Calculated properties

Task: estimate the Meep, on r²SCAN+rVV10 result for rhombohedral Bi3Te2 [R-3m, #166].
Answer: wire-grid extinction ratio at 248 nm 10.7 dB and wire-grid transmittance at 248 nm 37 %

Q: What does Meep, on r²SCAN with the gap of HSE06 give for tetragonal MnO4Sr2 [I4/mmm, #139]?
A: The wire-grid extinction ratio at 248 nm is 22.7 dB and the wire-grid transmittance at 248 nm is 49 %.

Q: What does Meep, on r²SCAN give for cubic Mn2S4Zn [Fd-3m, #227]?
A: The wire-grid extinction ratio at 248 nm is 25.1 dB and the wire-grid transmittance at 248 nm is 46 %.

Q: What does Meep, on r²SCAN give for cubic B3Ca5N6 [Im-3m, #229]?
A: The wire-grid extinction ratio at 248 nm is 19.9 dB and the wire-grid transmittance at 248 nm is 48 %.

Task: estimate the Meep, on r²SCAN+U with the gap of HSE06 result for Sc4V2O9 [P-3c1].
Answer: wire-grid extinction ratio at 248 nm 3.8 dB and wire-grid transmittance at 248 nm 87 %

Task: estimate the Meep, on r²SCAN result for TiW2Ge6 [C222].
Answer: wire-grid extinction ratio at 248 nm 37.7 dB and wire-grid transmittance at 248 nm 46 %

Task: estimate the Meep, on r²SCAN+rVV10 result for orthorhombic Ru2Sn2Zn3 [Pnma, #62].
Answer: wire-grid extinction ratio at 248 nm 35.2 dB and wire-grid transmittance at 248 nm 47 %

Q: What does Meep, on r²SCAN give for Sc5Ag2Si8 [Imm2]?
A: The wire-grid extinction ratio at 248 nm is 27.4 dB and the wire-grid transmittance at 248 nm is 48 %.

Task: estimate the Meep, on r²SCAN result for tetragonal BCo5Si2 [I4/mcm, #140].
Answer: wire-grid extinction ratio at 248 nm 38.6 dB and wire-grid transmittance at 248 nm 43 %

Task: estimate the Meep, on r²SCAN result for Sc3As2 [Pnma].
Answer: wire-grid extinction ratio at 248 nm 32.0 dB and wire-grid transmittance at 248 nm 44 %

Task: estimate the Meep, on r²SCAN with the gap of HSE06 result for cubic tin disulfide [Fd-3m, #227].
Answer: wire-grid extinction ratio at 248 nm 39.3 dB and wire-grid transmittance at 248 nm 26 %

Q: What does Meep, on r²SCAN with the gap of G0W0 from r²SCAN give for orthorhombic zinc tellurite [Pbca, #61] (gap: G0W0, wavelength: 248, period: 100, width: 30, height: 150)?
A: The wire-grid extinction ratio at 248 nm is 0.2 dB and the wire-grid transmittance at 248 nm is 100 %.

Task: estimate the Meep, on r²SCAN result for cubic Hf4IrNi [F-43m, #216].
Answer: wire-grid extinction ratio at 248 nm 31.7 dB and wire-grid transmittance at 248 nm 45 %

Q: What does Meep, on r²SCAN give for Ta2Os5SiB2 [P4/mbm]?
A: The wire-grid extinction ratio at 248 nm is 37.2 dB and the wire-grid transmittance at 248 nm is 45 %.

Task: estimate the Meep, on r²SCAN+U with the gap of HSE06 result for monoclinic FeGaO6Y2 [P2_1/c, #14].
Answer: wire-grid extinction ratio at 248 nm 10.6 dB and wire-grid transmittance at 248 nm 68 %

Q: What does Meep, on r²SCAN with the gap of HSE06 give for triclinic CaO4Ru [P-1, #2]?
A: The wire-grid extinction ratio at 248 nm is 17.4 dB and the wire-grid transmittance at 248 nm is 55 %.

Task: estimate the Meep, on r²SCAN result for AlZr4N3 [P63/mmc].
Answer: wire-grid extinction ratio at 248 nm 27.3 dB and wire-grid transmittance at 248 nm 46 %

Task: estimate the Meep, on r²SCAN with the gap of HSE06 result for monoclinic Fe2MoO9Sr3 [C2/m, #12].
Answer: wire-grid extinction ratio at 248 nm 37.9 dB and wire-grid transmittance at 248 nm 37 %

Task: estimate the Meep, on r²SCAN with the gap of G0W0 from r²SCAN result for cubic BaSnO3 [Pm-3m] (gap: G0W0, wavelength: 248, period: 100, width: 30, height: 150).
Answer: wire-grid extinction ratio at 248 nm 3.3 dB and wire-grid transmittance at 248 nm 86 %

Q: What does Meep, on r²SCAN give for tetragonal Co5FeGa2 [I4/mmm, #139]?
A: The wire-grid extinction ratio at 248 nm is 23.4 dB and the wire-grid transmittance at 248 nm is 44 %.

Task: estimate the Meep, on r²SCAN result for hexagonal InScZn [P-62m, #189].
Answer: wire-grid extinction ratio at 248 nm 26.0 dB and wire-grid transmittance at 248 nm 54 %

Task: estimate the Meep, on r²SCAN+U result for tetragonal Cr2GeO6 [P4_2/mnm, #136].
Answer: wire-grid extinction ratio at 248 nm 28.6 dB and wire-grid transmittance at 248 nm 47 %

Q: What does Meep, on r²SCAN give for cubic Bi5O12Sr3 [Ia-3d, #230]?
A: The wire-grid extinction ratio at 248 nm is 10.6 dB and the wire-grid transmittance at 248 nm is 64 %.

Q: What does Meep, on r²SCAN+rVV10 give for hexagonal Au3BaBi3 [P6_3/m, #176]?
A: The wire-grid extinction ratio at 248 nm is 21.1 dB and the wire-grid transmittance at 248 nm is 44 %.